Calculated properties

compound	system	method	remark	result
an isolated pair of neutral Be and Ba atoms	lowest electronic state found, the interaction energy over the bare nuclei's repulsion	scalar-relativistic r²SCAN	not checked against measurements	screening function at an interatomic distance of 0.9 Å 0.0235; screening function at an interatomic distance of 1 Å 0.0181; screening function at an interatomic distance of 1.1 Å 0.0138; screening function at an interatomic distance of 1.2 Å 0.0104; screening function at an interatomic distance of 1.3 Å 0.00776; screening function at an interatomic distance of 1.4 Å 0.00578
isolated Be⁰–Se⁰ atom pair	lowest electronic state found, the interaction energy over the bare nuclei's repulsion	scalar-relativistic r²SCAN	not checked against measurements	screening function at an interatomic distance of 0.35 Å 0.145; screening function at an interatomic distance of 0.4 Å 0.121; screening function at an interatomic distance of 0.45 Å 0.0998; screening function at an interatomic distance of 0.5 Å 0.0816; screening function at an interatomic distance of 0.6 Å 0.0550; screening function at an interatomic distance of 0.7 Å 0.0384
isolated Si⁰–Ar⁰ atom pair	lowest electronic state found, the interaction energy over the bare nuclei's repulsion	scalar-relativistic r²SCAN	not checked against measurements	screening function at an interatomic distance of 2.8 Å -1.53e-05
isolated neutral Pt–Pt atom pair	lowest electronic state found, the interaction energy over the bare nuclei's repulsion	scalar-relativistic r²SCAN	not checked against measurements	screening function at an interatomic distance of 1 Å 0.00375; screening function at an interatomic distance of 1.1 Å 0.00254
isolated Si⁰–Os⁰ atom pair	lowest electronic state found, the interaction energy over the bare nuclei's repulsion	scalar-relativistic r²SCAN	not checked against measurements	screening function at an interatomic distance of 0.6 Å 0.0325; screening function at an interatomic distance of 0.7 Å 0.0223; screening function at an interatomic distance of 0.8 Å 0.0157
isolated Ne⁰–Sc⁰ atom pair	lowest electronic state found, the interaction energy over the bare nuclei's repulsion	scalar-relativistic r²SCAN	not checked against measurements	screening function at an interatomic distance of 0.9 Å 0.0208; screening function at an interatomic distance of 1 Å 0.0157; screening function at an interatomic distance of 1.1 Å 0.0116; screening function at an interatomic distance of 1.2 Å 0.00837; screening function at an interatomic distance of 1.3 Å 0.00586; screening function at an interatomic distance of 1.4 Å 0.00403
an isolated pair of neutral Rh and Pd atoms	lowest electronic state found, the interaction energy over the bare nuclei's repulsion	scalar-relativistic r²SCAN	not checked against measurements	screening function at an interatomic distance of 0.8 Å 0.0150; screening function at an interatomic distance of 0.9 Å 0.00997; screening function at an interatomic distance of 1 Å 0.00674; screening function at an interatomic distance of 1.1 Å 0.00463; screening function at an interatomic distance of 1.2 Å 0.00319; screening function at an interatomic distance of 1.3 Å 0.00215
an isolated pair of neutral Kr and Mo atoms	lowest electronic state found, the interaction energy over the bare nuclei's repulsion	scalar-relativistic r²SCAN	not checked against measurements	screening function at an interatomic distance of 3.5 Å 1.68e-06
isolated Ca⁰–Pd⁰ atom pair	lowest electronic state found, the interaction energy over the bare nuclei's repulsion	scalar-relativistic r²SCAN	not checked against measurements	screening function at an interatomic distance of 2 Å -0.000348
isolated Mg⁰–Cr⁰ atom pair	lowest electronic state found, the interaction energy over the bare nuclei's repulsion	scalar-relativistic r²SCAN	not checked against measurements	screening function at an interatomic distance of 1 Å 0.0155; screening function at an interatomic distance of 1.1 Å 0.0112; screening function at an interatomic distance of 1.2 Å 0.00808; screening function at an interatomic distance of 1.3 Å 0.00600; screening function at an interatomic distance of 1.4 Å 0.00451; screening function at an interatomic distance of 1.5 Å 0.00346
isolated neutral Ru–Ru atom pair	lowest electronic state found, the interaction energy over the bare nuclei's repulsion	scalar-relativistic r²SCAN	not checked against measurements	screening function at an interatomic distance of 0.7 Å 0.0233; screening function at an interatomic distance of 0.8 Å 0.0154; screening function at an interatomic distance of 0.9 Å 0.0100; screening function at an interatomic distance of 1 Å 0.00659; screening function at an interatomic distance of 1.1 Å 0.00430; screening function at an interatomic distance of 1.2 Å 0.00275
isolated Ti⁰–Os⁰ atom pair	lowest electronic state found, the interaction energy over the bare nuclei's repulsion	scalar-relativistic r²SCAN	not checked against measurements	screening function at an interatomic distance of 0.7 Å 0.0193; screening function at an interatomic distance of 0.8 Å 0.0125; screening function at an interatomic distance of 0.9 Å 0.00810
isolated Fe⁰–Pt⁰ atom pair	lowest electronic state found, the interaction energy over the bare nuclei's repulsion	scalar-relativistic r²SCAN	not checked against measurements	screening function at an interatomic distance of 0.3 Å 0.114; screening function at an interatomic distance of 0.35 Å 0.0875; screening function at an interatomic distance of 0.4 Å 0.0677; screening function at an interatomic distance of 0.45 Å 0.0534; screening function at an interatomic distance of 0.5 Å 0.0427; screening function at an interatomic distance of 0.6 Å 0.0276
an isolated pair of neutral P and Lu atoms	lowest electronic state found, the interaction energy over the bare nuclei's repulsion	scalar-relativistic r²SCAN	not checked against measurements	screening function at an interatomic distance of 1.2 Å 0.00374; screening function at an interatomic distance of 1.3 Å 0.00259; screening function at an interatomic distance of 1.4 Å 0.00178; screening function at an interatomic distance of 1.5 Å 0.00118; screening function at an interatomic distance of 1.6 Å 0.000726; screening function at an interatomic distance of 1.8 Å 8.77e-05
isolated Fe⁰–Ge⁰ atom pair	lowest electronic state found, the interaction energy over the bare nuclei's repulsion	scalar-relativistic r²SCAN	not checked against measurements	screening function at an interatomic distance of 0.25 Å 0.182; screening function at an interatomic distance of 0.3 Å 0.142; screening function at an interatomic distance of 0.35 Å 0.114; screening function at an interatomic distance of 0.4 Å 0.0883; screening function at an interatomic distance of 0.45 Å 0.0685; screening function at an interatomic distance of 0.5 Å 0.0541
isolated He⁰–Ga⁰ atom pair	lowest electronic state found, the interaction energy over the bare nuclei's repulsion	scalar-relativistic r²SCAN	not checked against measurements	screening function at an interatomic distance of 0.7 Å 0.0409; screening function at an interatomic distance of 0.8 Å 0.0289; screening function at an interatomic distance of 0.9 Å 0.0204; screening function at an interatomic distance of 1 Å 0.0144; screening function at an interatomic distance of 1.1 Å 0.0104; screening function at an interatomic distance of 1.2 Å 0.00760
an isolated pair of neutral O and W atoms	lowest electronic state found, the interaction energy over the bare nuclei's repulsion	scalar-relativistic r²SCAN	not checked against measurements; lacks spin-orbit coupling, which matters here	screening function at an interatomic distance of 1.4 Å -0.000589; screening function at an interatomic distance of 1.5 Å -0.00103
isolated Si⁰–Ca⁰ atom pair	lowest electronic state found, the interaction energy over the bare nuclei's repulsion	scalar-relativistic r²SCAN	not checked against measurements	screening function at an interatomic distance of 0.45 Å 0.100; screening function at an interatomic distance of 0.5 Å 0.0827; screening function at an interatomic distance of 0.6 Å 0.0593; screening function at an interatomic distance of 0.7 Å 0.0452; screening function at an interatomic distance of 0.8 Å 0.0354; screening function at an interatomic distance of 0.9 Å 0.0271
an isolated pair of neutral H and Rb atoms	lowest electronic state found, the interaction energy over the bare nuclei's repulsion	scalar-relativistic r²SCAN	not checked against measurements	screening function at an interatomic distance of 0.6 Å 0.0709; screening function at an interatomic distance of 0.7 Å 0.0519; screening function at an interatomic distance of 0.8 Å 0.0383; screening function at an interatomic distance of 0.9 Å 0.0289; screening function at an interatomic distance of 1 Å 0.0224; screening function at an interatomic distance of 1.1 Å 0.0170
isolated Cr⁰–Te⁰ atom pair	lowest electronic state found, the interaction energy over the bare nuclei's repulsion	scalar-relativistic r²SCAN	not checked against measurements	screening function at an interatomic distance of 2.2 Å -0.000228
isolated Mn⁰–In⁰ atom pair	lowest electronic state found, the interaction energy over the bare nuclei's repulsion	scalar-relativistic r²SCAN	not checked against measurements	screening function at an interatomic distance of 2.2 Å 1.82e-05; screening function at an interatomic distance of 2.4 Å -8.38e-05; screening function at an interatomic distance of 2.6 Å -0.000141
isolated Ni⁰–Hf⁰ atom pair	lowest electronic state found, the interaction energy over the bare nuclei's repulsion	scalar-relativistic r²SCAN	not checked against measurements	screening function at an interatomic distance of 0.7 Å 0.0168; screening function at an interatomic distance of 0.8 Å 0.0106; screening function at an interatomic distance of 0.9 Å 0.00681
an isolated pair of neutral Ti and Pt atoms	lowest electronic state found, the interaction energy over the bare nuclei's repulsion	scalar-relativistic r²SCAN	not checked against measurements; r2SCAN's free Ti atom has a configuration that isn't the lowest in CCSD(T); lacks spin-orbit coupling, which matters here	screening function at an interatomic distance of 1 Å 0.00571; screening function at an interatomic distance of 1.1 Å 0.00379; screening function at an interatomic distance of 1.2 Å 0.00247; screening function at an interatomic distance of 1.3 Å 0.00155; screening function at an interatomic distance of 1.4 Å 0.000893; screening function at an interatomic distance of 1.5 Å 0.000440
isolated N⁰–Na⁰ atom pair	lowest electronic state found, the interaction energy over the bare nuclei's repulsion	scalar-relativistic r²SCAN	not checked against measurements	screening function at an interatomic distance of 0.3 Å 0.229; screening function at an interatomic distance of 0.35 Å 0.187; screening function at an interatomic distance of 0.4 Å 0.152; screening function at an interatomic distance of 0.45 Å 0.123; screening function at an interatomic distance of 0.5 Å 0.0999; screening function at an interatomic distance of 0.6 Å 0.0668
isolated Li⁰–Cl⁰ atom pair	lowest electronic state found, the interaction energy over the bare nuclei's repulsion	scalar-relativistic r²SCAN	not checked against measurements	screening function at an interatomic distance of 0.05 Å 0.712; screening function at an interatomic distance of 0.07 Å 0.637; screening function at an interatomic distance of 0.1 Å 0.543; screening function at an interatomic distance of 0.125 Å 0.478; screening function at an interatomic distance of 0.15 Å 0.426; screening function at an interatomic distance of 0.2 Å 0.348
isolated Na⁰–Cr⁰ atom pair	lowest electronic state found, the interaction energy over the bare nuclei's repulsion	scalar-relativistic r²SCAN	not checked against measurements	screening function at an interatomic distance of 0.15 Å 0.365; screening function at an interatomic distance of 0.2 Å 0.277; screening function at an interatomic distance of 0.25 Å 0.217; screening function at an interatomic distance of 0.3 Å 0.176; screening function at an interatomic distance of 0.35 Å 0.145; screening function at an interatomic distance of 0.4 Å 0.115
an isolated pair of neutral Sr and Ta atoms	lowest electronic state found, the interaction energy over the bare nuclei's repulsion	scalar-relativistic r²SCAN	not checked against measurements; lacks spin-orbit coupling, which matters here	screening function at an interatomic distance of 1.1 Å 0.00397; screening function at an interatomic distance of 1.2 Å 0.00282; screening function at an interatomic distance of 1.3 Å 0.00200; screening function at an interatomic distance of 1.4 Å 0.00142; screening function at an interatomic distance of 1.5 Å 0.00101; screening function at an interatomic distance of 1.6 Å 0.000700
isolated Ti⁰–La⁰ atom pair	lowest electronic state found, the interaction energy over the bare nuclei's repulsion	scalar-relativistic r²SCAN	not checked against measurements	screening function at an interatomic distance of 0.3 Å 0.130; screening function at an interatomic distance of 0.35 Å 0.102; screening function at an interatomic distance of 0.4 Å 0.0826; screening function at an interatomic distance of 0.45 Å 0.0674; screening function at an interatomic distance of 0.5 Å 0.0543; screening function at an interatomic distance of 0.6 Å 0.0352
isolated Sb⁰–Ir⁰ atom pair	lowest electronic state found, the interaction energy over the bare nuclei's repulsion	scalar-relativistic r²SCAN	not checked against measurements; lacks spin-orbit coupling, which matters here	screening function at an interatomic distance of 1.8 Å 0.000137; screening function at an interatomic distance of 2 Å -4.4e-05; screening function at an interatomic distance of 2.2 Å -0.000112
isolated P⁰–Rb⁰ atom pair	lowest electronic state found, the interaction energy over the bare nuclei's repulsion	scalar-relativistic r²SCAN	not checked against measurements	screening function at an interatomic distance of 0.5 Å 0.0707; screening function at an interatomic distance of 0.6 Å 0.0477; screening function at an interatomic distance of 0.7 Å 0.0339; screening function at an interatomic distance of 0.8 Å 0.0254; screening function at an interatomic distance of 0.9 Å 0.0195; screening function at an interatomic distance of 1 Å 0.0147
isolated N⁰–Mg⁰ atom pair	lowest electronic state found, the interaction energy over the bare nuclei's repulsion	scalar-relativistic r²SCAN	not checked against measurements	screening function at an interatomic distance of 0.07 Å 0.631; screening function at an interatomic distance of 0.1 Å 0.536; screening function at an interatomic distance of 0.125 Å 0.470; screening function at an interatomic distance of 0.15 Å 0.416; screening function at an interatomic distance of 0.2 Å 0.336; screening function at an interatomic distance of 0.25 Å 0.277
isolated Zr⁰–Sn⁰ atom pair	lowest electronic state found, the interaction energy over the bare nuclei's repulsion	scalar-relativistic r²SCAN	not checked against measurements	screening function at an interatomic distance of 0.3 Å 0.121; screening function at an interatomic distance of 0.35 Å 0.0973; screening function at an interatomic distance of 0.4 Å 0.0765; screening function at an interatomic distance of 0.45 Å 0.0612; screening function at an interatomic distance of 0.5 Å 0.0502; screening function at an interatomic distance of 0.6 Å 0.0348